DFT results

r2SCAN on HSE06 geometries run on 4H-carborundum, V_C-V_Si complex, 4H polytype, charge -3, spin 1/2, on the hexagonal site of C and the quasi-cubic site of Si, about Cs symmetry, nucleus: Si with 3 C at 1.90 to 1.95 Å, 3.06 Å from the atom with the most spin, mean of 2 alike finished: N↑ − N↓ in the atom's Voronoi cell = 0.097 electrons
r2SCAN on HSE06 geometries run on α-quartz SiO2 (P3221), Mg on Si's site next to N on O's site, charge +1, spin 1, about C1 symmetry, nucleus: Si with 3 O at 1.59 to 1.60 Å and 1 N at 1.93 Å, 1.93 Å from the atom with the most spin finished: N↑ − N↓ in the atom's Voronoi cell = 0.033 electrons
PBEsol on HSE06 geometries run on diamond cubic Si (Fd-3m), Ge on Si's site next to interstitial C, charge -1, spin 1/2, about Cs symmetry, nucleus: Ge with 4 Si at 2.41 to 2.47 Å, part of the defect, 3.97 Å from the atom with the most spin finished: N↑ − N↓ in the atom's Voronoi cell = 0.003 electrons
PBEsol on HSE06 geometries run on monoclinic hafnium(IV) oxide (P21/c), Co_Hf, charge +1, spin 1, about C1 symmetry, nucleus: Hf with 7 O at 2.03 to 2.37 Å, 4.1 Å from the atom with the most spin (remark: a lower, rearranged state exists; the ground state is unsure; another electronic state than HSE06's) finished: N↑ − N↓ in the atom's Voronoi cell = -0.004 electrons
DD-PBE0 on HSE06 geometries run on β-gallium sesquioxide (C2/m), Si_Ga-V_Ga complex, charge -1, spin 1/2, on the Ga site with 4 O at a mean 1.84 Å and the Ga site with 4 O at a mean 1.84 Å, about Cs symmetry, nucleus: Ga with 4 O at 1.83 to 1.87 Å, 4.14 Å from the atom with the most spin, mean of 2 alike (remark: this charge is never the stable one) finished: N↑ − N↓ in the atom's Voronoi cell = 0.000 electrons
r2SCAN on HSE06 geometries run on beta-trisilicon tetranitride (P63/m), Ga_Si, charge 0, spin 1/2, about Cs symmetry, nucleus: Si with 4 N at 1.72 to 1.74 Å, 4.22 Å from the atom with the most spin, mean of 2 alike finished: N↑ − N↓ in the atom's Voronoi cell = 0.000 electrons
r2SCAN on HSE06 geometries run on zinc-blende Si0.5Ge0.5, Cu_Si, an ordered alloy, charge -2, spin 1/2, about Cs symmetry, nucleus: Ge with 1 Cu at 2.36 Å and 3 Si at 2.38 to 2.41 Å, with the most spin finished: N↑ − N↓ in the atom's Voronoi cell = 0.176 electrons
HSE06 hybrid DFT run on sinoite (disilicon dinitride oxide), Al_Si-V_N complex, charge -1, spin 1/2, about C1 symmetry, nucleus: Si with 1 O at 1.65 Å and 2 N at 1.74 to 1.76 Å, with the most spin finished: N↑ − N↓ in the atom's Voronoi cell = 0.314 electrons, s-orbital spin population in the atom's PAW sphere = 0.077 electrons, integrated p spin density inside the atomic PAW sphere = 0.107 electrons, integrated d spin density inside the atomic PAW sphere = 0.006 electrons
r2SCAN on HSE06 geometries run on tetragonal rutile tin(IV) oxide, V_O-V_Sn complex, charge -1, spin 1/2, about C1 symmetry, nucleus: Sn with 6 O at 1.97 to 2.10 Å, 3.82 Å from the atom with the most spin finished: N↑ − N↓ in the atom's Voronoi cell = -0.001 electrons